{"formula": "AgCuZn₂Au₂Si₂Te₈", "sg": "P2, monoclinic", "xc": "AMSET without the carriers' screening of phonons (r2SCAN's bands fitted to HSE06's, with spin-orbit coupling)", "POP share of the total hole scattering rate at 600 K (pure crystal) [%]": 96, "best-to-worst-axis S²σ ratio at 600 K from AMSET, at the hole concentration that maximises the best-axis S²σ": 1.4, "maximum p-type power factor along the best axis at 600 K from AMSET [μW/(cm K²)]": 19.6, "p-type conductivity at p = 10¹⁹ cm⁻³ and 600 K (AMSET) [S/cm]": 91, "AMSET carrier mobility at a p-type doping level of 10¹⁹ cm⁻³ and T = 600 K [cm²/Vs]": 57}
{"formula": "Ge4Te3S", "sg": "R-3m", "case": "temperature: 600, bands: hse06, carriers: holes, doping: 19", "xc": "AMSET without the carriers' screening of phonons (r2SCAN's bands fitted to HSE06's, with spin-orbit coupling)", "POP share of the total hole scattering rate at 600 K (pure crystal) [%]": 85, "1/τ_POP (holes, pure crystal, 600 K) [per ps]": 44.0, "p-type conductivity at p = 10¹⁹ cm⁻³ and 600 K (AMSET) [S/cm]": 114, "thermoelectric power from AMSET for 10¹⁹ holes/cm³ at 600 K [uV/K]": 358}